Calculated properties

## Ni2AuSn in P4/mmm
PET-OMat-S (machine-learned potential) results
wavenumber of the lowest-lying optical phonon at the Brillouin zone centre (negative if imaginary): 64.15 1/cm

## HfMoCN in R3m, No. 160
DFT-r2SCAN results
average volume per atom: 11.1 A^3/atom

## 4H-Ge in P6_3/mmc, No. 194
PET-MAD-S 1.6 (machine-learned potential) results
wavenumber of the lowest-lying optical phonon at the Brillouin zone centre (negative if imaginary): 47.55 1/cm

## LiAgIn2S4 in I-4, No. 82
r²SCAN+D3(BJ) results
average volume per atom: 23.3 A^3/atom

## L11 NiCu, +1% equibiaxial strain in (0001)
WC results
remark: doubtful
near-Fermi-level density of states (DOS, window half-width ≈ 0.2 eV): 0.873 states/eV per atom

## HfWO4 in Pmn21, +2.4% biaxial strain in the (001) plane
PET-OMat-S (machine-learned potential) results
remark: doubtful: it relaxed to a cell whose proportions differ from the given one's by over 8%
average volume per atom: 12.7 A^3/atom

## HfFeGe2 in Immm, No. 71
DFT-PBE results
unit cell dimension a: 5.267 angstrom
b: 7.976 angstrom
unit-cell parameter c: 17.55 angstrom

## CoCl2, ultrathin sheet
DFT-r2SCAN results
wavenumber of the lowest-lying optical phonon at the Brillouin zone centre (negative if imaginary): 158.8 1/cm

## W2AuAl5 in P4/mmm, No. 123, pressurized to 10 GPa
DFT (LDA) results
average volume per atom: 14.2 A^3/atom

## AsNbO4 in P-4m2, No. 115
DFT-PBEsol results
average volume per atom: 10.8 A^3/atom

## Ta3V2Rh5B5 in Pmmn
DFT-PBE results
total magnetic moment per atom: 0.00 μB/atom

## Cd5S4Se in Cm, No. 8
DFT-PBEsol results
electron effective mass m*: 0.10 m_e